Calculations on Li at the Cd position (Li_{Cd}) (site 1 of 3) in Cd3SbBr3 [Pm] (1/12 substitution) with HSE06 (remark: doubtful) yield a substitutional energy of -0.67 eV.
Calculations on a neutral Mg-on-In antisite in Mg2NbIn [P4/mmm] (32-atom cell) with PBEsol yield an electronic density of states near the Fermi level (within about 0.4 eV) of 0.423 states/eV per atom.
With PBEsol, we obtain for a neutral vacancy on the Bi sublattice (V_{Bi}) in In5Bi2Te [Fmm2] (32-atom supercell) an electronic density of states near the Fermi level (within about 0.4 eV) of 0.437 states/eV per atom.
Calculations on S at the Se position (S_{Se}) (6-fold site) in a sheet of Bi2Se2Te (1/14 substitution) with LDA (remark: doubtful) yield an electron affinity (EA) of 4.89 eV.
Calculations on a neutral vacancy on the O sublattice (V_{O}) (next to 2 Cr and 2 Fe) in MgCr3Fe2O8 [R3m] (28-atom supercell) with r²SCAN yield a mean radial displacement of the defect's first coordination shell (positive outward) of -0.013 angstrom and a largest displacement of a host atom of 0.145 angstrom.
Calculations on Ni at the Cu position (Ni_{Cu}) in hexagonal delafossite YCuO2 (1/8 substitution) with r²SCAN yield a unit-cell edge length a of 3.534 angstrom, a length of lattice vector c of 11.34 angstrom, an average bond length at the dopant site (2 nearest neighbors) of 1.792 angstrom and an atomic volume change ΔΩ/Ω0 of -0.083 %.
Calculations on the (100) face of V7Pt [I4/mmm] (thickness t = 6.3 Å) with MACE-MPA-0 (machine-learned potential) yield a surface energy of 2.36 J/m^2.
With HSE06, we obtain for a neutral In-on-Ir antisite in Ba3Ir4In4 [I-42m] (33-atom cell, from the pure elements) (remark: doubtful: it includes the strain energy of another functional's geometry) a formation energy E_f of 0.11 eV.
Calculations on a neutral S-on-Te antisite (S_{Te}) (site 3 of 3) in Mo4S3Se2Te3 [Pm] (24-atom supercell) with ωB97X yield a computed widest gap in the density of states around EF of 5.682 eV and a computed energy gap between occupied and unoccupied states of 5.682 eV.
Calculations on Ga at the Sn position (Ga_{Sn}) in BaCu2SnSe4 (copper barium tin selenide) [Ama2] (1/4 substitution) with r2SCAN+D3(BJ)-ATM (remark: doubtful: it includes the strain energy of another functional's geometry) yield a substitutional energy of -0.42 eV.
With LDA, we obtain for MgZrRh [P4/nmm] an electronic density of states near the Fermi level (within about 0.2 eV) of 0.555 states/eV per atom.
With PBEsol, we obtain for LaYAgAl [P4mm] a frequency of the lowest Γ-point optical mode (negative values denote imaginary frequencies) of 77.38 cm^-1.